Formula & Case & Method & Remark & Result \\
\hline
H$_{2}$O$_{2}$* → OOH* + H* step on an Ir(111) slab with 2.5 Me-amd per nm² already adsorbed & 1.61 nm² cell, Me-amd: N,N'-dimethylacetamidinate & RPBE//rev-vdW-DF2 & - & activation energy from the adsorbed reactant 0.70 eV \\
the reaction SiCl3N(C(CH3)(NCH3))(CH3)* → Me-amd* + SiCl3* on Ni/Si-terminated NiSi(010) (axes b < a < c) & Me-amd: N,N'-dimethylacetamidinate & rev-vdW-DF2 & this method missed its lab check; a lower, chelated state may have been missed; the saddle is mainly another motion than the bond's breaking & activation energy from the adsorbed reactant 1.09 eV \\
AlCl₃* dissociation to AlCl₂* and Cl* on the Al/Ni-terminated NiAl(110) surface with 22.4 preadsorbed Ni atoms per nm² & A = 0.94 nm² & rev-vdW-DF2 & this method missed its lab check on clean surfaces' barriers; the surface itself rearranges; the program warned about an electronic state; the layer rearranges into a higher form than its reference, and a lower one may exist & activation energy from the adsorbed reactant 0.21 eV \\
Al(CH$_{3}$CH(CH$_{2}$)CH$_{3}$)2(Cp)* → Al(CH$_{3}$CH(CH$_{2}$)CH$_{3}$)2* + (Cp)* on the Al/Ir-terminated IrAl(110) surface & - & rev-vdW-DF2 & this method missed its lab check; an adsorbate's ring lies on the surface, and has nearly left its metal & activation energy from the adsorbed reactant 0.38 eV \\
dissociation of Al(CH$_{3}$CH(CH$_{2}$)CH$_{3}$)(Me-amd)* into Al(Me-amd)* and CH$_{3}$CH(CH$_{2}$)CH$_{3}$* on Al/Ru-terminated RuAl(110) & Me-amd: N,N'-dimethylacetamidinate & optB88-vdW//rev-vdW-DF2 & the same calculation in rev-vdW-DF2 missed its lab check & activation energy from the adsorbed reactant 0.39 eV \\
BH$_{2}$OC(CH$_{3}$)(CHC(CH$_{3}$)(O))* → BHOC(CH$_{3}$)(CHC(CH$_{3}$)(O))* + H* on Rh(211) & - & optB88-vdW//rev-vdW-DF2 & the same calculation in rev-vdW-DF2 missed its lab check; a lower, chelated state may have been missed & activation energy from the adsorbed reactant 0.24 eV \\
the reaction Rh(CH2CHCH2)(CO)2* → Rh(CH2CCH2)(CO)2* + H* on Si-terminated MnP-type RhSi(011) (axes b < a < c) precovered with 7.6 I per nm² & 1.58 nm² cell & rev-vdW-DF2 & this method missed its lab check on clean surfaces' barriers; an adsorbed state may be short-lived & activation energy from the adsorbed reactant 3.01 eV \\
surface reaction SiFN(CH$_{3}$)$_{2}$(a) → SiN(CH$_{3}$)$_{2}$(a) + F(a) on the Si termination of HfSi(210) (unit cell axes b < c < a) & - & optB88-vdW//rev-vdW-DF2 & the same calculation in rev-vdW-DF2 missed its lab check & activation energy from the adsorbed reactant 0.54 eV \\
dissociation of adsorbed CH$_{3}$O into HCHO* and H* on Al-terminated Ni$_{2}$Al$_{3}$(10$\bar{1}$1) & - & rev-vdW-DF2 & this method missed its lab check; the saddle is mainly another motion than the bond's breaking & activation energy from the adsorbed reactant 1.63 eV \\
reaction Mo(C6H6)2* → Mo(cyclo[CCHCHCHCHCH])(C6H6)* + H* on Si-terminated tetragonal MoSi2(112) precovered with 3.6 N(CH3)2 per nm² & slab cell with a surface area of 1.65 nm² & rev-vdW-DF2 & this method missed its lab check on clean surfaces' barriers; the surface itself rearranges & activation energy from the adsorbed reactant 1.49 eV; transition-state energy relative to the gas-phase reactant 0.78 eV \\
SiCl$_{3}$N(CH$_{3}$)$_{2}$* fragmentation step giving N(CH$_{3}$)$_{2}$* + SiCl$_{3}$* on a CoSi$_{2}$(110) slab with an Co/Si mixed termination & - & optB88-vdW//rev-vdW-DF2 & the same calculation in rev-vdW-DF2 missed its lab check; DFT didn't follow the whole path & activation energy from the adsorbed reactant 0.63 eV; transition-state energy relative to the gas-phase reactant -0.22 eV \\
reaction cyclo[CCCHCHCH]* → CCHCHCHC* on Al/Cu-terminated θ-CuAl2(101) & - & optB88-vdW//rev-vdW-DF2 & the same calculation in rev-vdW-DF2 missed its lab check & activation energy from the adsorbed reactant 1.53 eV \\
loss of one H atom from adsorbed H$_{2}$O to the Mo(321) surface, leaving OH* and H*, at an iodine precoverage of 6.3 atoms per nm² & slab cell with a surface area of 1.11 nm² & RPBE//rev-vdW-DF2 & - & activation energy from the adsorbed reactant 0.57 eV; E$_{TS}$ − E(separately adsorbed products) 1.56 eV; transition-state energy relative to that on the clean surface, both referenced to the gas phase 0.36 eV \\
reaction AlH3(N(CH3)3)* → AlH2(N(CH3)3)* + H* on Al/Co-terminated CoAl(110) precovered with 6.6 Cl per nm² & slab cell with a surface area of 0.91 nm² & rev-vdW-DF2 & this method missed its lab check on clean surfaces' barriers; the layer rearranges into a higher form than its reference, and a lower one may exist & activation energy from the adsorbed reactant 0.19 eV; transition-state energy relative to the gas-phase reactant -2.57 eV; transition-state energy relative to that on the clean surface, both referenced to the gas phase 0.83 eV \\
AlHCl$_{2}$* → AlHCl* + Cl*, Al/Cu-terminated η2-CuAl(001), axes b < c < a & - & optB88-vdW//rev-vdW-DF2 & the same calculation in rev-vdW-DF2 missed its lab check & activation energy from the adsorbed reactant 0.36 eV; transition-state energy relative to the gas-phase reactant -1.79 eV \\
reaction SiHCl3* → SiHCl2* + Cl* on Si-terminated IrSi(011) (axes b < a < c) precovered with 7.6 Cl per nm² & slab cell with a surface area of 1.57 nm² & r2SCAN+rVV10//rev-vdW-DF2 & the same calculation in rev-vdW-DF2 missed its lab check on clean surfaces' barriers; the layer rearranges into a higher form than its reference, and a lower one may exist & activation energy from the adsorbed reactant 1.73 eV; transition-state energy relative to the gas-phase reactant 1.41 eV \\
the reaction Ti(CH3CH(CH3)O)4* → Ti(CH3CH(CH3)O)3* + CH3CH(CH3)O* on Si-terminated C54-TiSi2(111) precovered with 2.8 CH3CH(CH3)O per nm² & 1.82 nm² cell & optB88-vdW//rev-vdW-DF2 & the same calculation in rev-vdW-DF2 missed its lab check on clean surfaces' barriers; the surface itself rearranges; the search may have missed a lower arrangement of the layer & activation energy from the adsorbed reactant 1.35 eV; transition-state energy relative to the gas-phase reactant -0.05 eV \\
dissociation of adsorbed SiI$_{2}$CH$_{3}$ into SiICH$_{3}$* and I* on Si-terminated Mo$_{5}$Si$_{3}$(110) & - & rev-vdW-DF2 & this method missed its lab check & activation energy from the adsorbed reactant 0.15 eV \\
reaction Mo(NH3)Cp2* → Mo(NH2)Cp2* + H* on Mo/N-terminated β-Mo2N(001) & - & r2SCAN+rVV10//rev-vdW-DF2 & the same calculation in rev-vdW-DF2 missed its lab check; an adsorbate's ring lies on the surface, and has nearly left its metal & activation energy from the adsorbed reactant 0.78 eV \\
Ta(CH$_{3}$)$_{3}$Cl$_{2}$* → Ta(CH$_{2}$)(CH$_{3}$)$_{2}$Cl$_{2}$* + H* step on Al-terminated Al$_{3}$Ta(110) at a C$_{2}$H$_{5}$ precoverage of 5.0 nm⁻² & slab cell with a surface area of 1.4 nm² & rev-vdW-DF2 & this method missed its lab check on clean surfaces' barriers; the layer rearranges into a higher form than its reference, and a lower one may exist; a lower path may have been missed & activation energy from the adsorbed reactant 2.04 eV; transition-state energy relative to the gas-phase reactant 1.62 eV \\
SiBr$_{2}$Cl* → SiBrCl* + Br* on the Sc/Si-terminated ScSi(010) surface (lattice constants c < a < b) & - & optB88-vdW//rev-vdW-DF2 & the same calculation in rev-vdW-DF2 missed its lab check; the saddle has no imaginary mode on a rigid slab; the barrier may be too low, as DFT didn't follow the whole path & activation energy from the adsorbed reactant 0.00 eV \\
reaction CoO(iPr-amd)* → Co(iPr-amd)* + O* on Co(0001) & iPr-amd: N,N'-diisopropylacetamidinate & rev-vdW-DF2 & this method missed its lab check; the barrier may be far too high, as the path may not begin at the reactant's lowest pose & activation energy from the adsorbed reactant 0.71 eV \\
HfH(NH)F(a) → Hf(NH)F(a) + H(a) on HfN(100)-Hf/N & - & r2SCAN+rVV10//rev-vdW-DF2 & the same calculation in rev-vdW-DF2 missed its lab check & activation energy from the adsorbed reactant 0.76 eV \\
loss of one H atom from adsorbed CH$_{3}$OH to the Ru(0001) surface, leaving CH$_{2}$OH* and H*, at a fluorine precoverage of 11.8 atoms per nm² & slab cell with a surface area of 1.02 nm² & optB88-vdW//rev-vdW-DF2 & the same calculation in rev-vdW-DF2 missed its lab check on clean surfaces' barriers; the barrier may be too high, as the path starts above the reactants' lowest state & activation energy from the adsorbed reactant 1.60 eV; transition-state energy relative to that on the clean surface, both referenced to the gas phase 0.12 eV \\